Compound, System, Method, Remark, Transition level above valence band of 4H-SiC (0/-1) [eV]
O vacancy with added OH near the interface of nitrided SiO2 on the polar faces of 4H-SiC, "d = 0.9 Å into nitrided a-SiO2, interface 1 (4H-SiC Si face, (0001))", HISS, one site in one model; a metastable level in HSE06; a lower structure may be missing; the same calculation in HSE06 missed its lab check, 3.33